Computed values

LAK ΔSCF on r2SCAN geometries predicts that a random atom in amorphous multicomponent oxide with In, Ga and Zn cations in a mole ratio of 1:1:2 (no defects) (remark: not checked against measurements; a learned potential made the glass) has a site-to-site variation (1σ) in the Zn 2p core-level shift across 16 sites of 0.29 eV, a site-averaged Zn 2p CLS in 4-fold oxygen coordination (11 sites, site BE minus mean Zn BE in the defect-free film) of -0.12 eV and a site-averaged Zn 2p CLS in 5-fold oxygen coordination (5 sites, site BE minus mean Zn BE in the defect-free film) of 0.13 eV.